At the r²SCAN+rVV10 level, a single Cu adatom on one layer of pseudomorphic Rh on Ru(0001) (remark: the added element's arrangement is assumed) shows a d_min(adatom–Rh) at the saddle point of the lowest-energy hopping path of 2.41 angstrom, a zTS − z_top(clean) for the lowest-barrier hop of 1.94 angstrom, a Bader partial charge at the lowest-barrier hop's transition state of 0.16 e and an abs(ms) of the adatom from Hirshfeld partitioning, saddle point of the lowest-barrier hop of 0.00 μ_B.
At the CCSD(T)//ωB97X-D3(BJ) level, ZrF3⁻ formation through loss of neutral NH2 in DEA to gaseous ZrF3(NH2) (remark: not checked against measurements) shows a 0 K thermochemical limit for the reaction of 3.25 eV.
At the DD-PBE0 level, the F-for-O substitution in amorphous Ga-Zn oxide with 1 Ga to every 5 Zn (on a threefold O site with Ga (1.82, 1.84 Å) and Zn (1.98 Å) neighbors in the defect-free host, Fermi energy at the conduction band edge, with respect to ½F2 and ½O2) (remark: a learned potential made the glass; not checked against measurements; one site in one model) shows a defect formation energy E^f[X^q] for q = +1 of 0.23 eV.
According to ωB97M-V//r²SCAN+rVV10, the reaction GaCl3(g) + H* → GaCl2* + HCl(g) (exchange with a surface group; the two bonds swap partners) at a surface Si atom on Si(110):H (1.25 nm² simulation cell) (remark: not checked against measurements; other bonds change too) has a ΔE_rxn from the separated reactants to the separated products of 0.26 eV, a reaction energy ΔE, separated reactants → adsorbed products (before desorption) of 0.02 eV and an energy cost of desorbing the gaseous product from the surface of 0.24 eV.